According to r²SCAN, magnesium nitride (Mg3N2) (R-3) has a magnetic moment of 0.00 μB per atom.

At the r²SCAN level, NaCa4B3N6 (R-3m) shows a magnetic moment of 0.00 μB per atom.